First-principles data

Formula	Symmetry	Case	Functional	Surface energy [J/m²]
Y2Hf2N3(010) surface	#12	film thickness 8.4 Å	PET-OMAD-S (machine-learned potential)	1.8
La2Rh2Au(110) surface	#65	film thickness 11.4 Å	DFT-r2SCAN	1.2